Calculated properties

formula	theory	remark	shortest C-C distance [Å]
Σ27 (115)[1-10] symmetric tilt grain boundary in diamond-cubic C	r²SCAN	a lower structure may exist	1.50